Simulation summary

Formula & Symmetry & Functional & Calculated band gap [eV] \\
\hline
HfTiGe$_2$O$_8$ & C222, #21 & PBEsol & 2.97 \\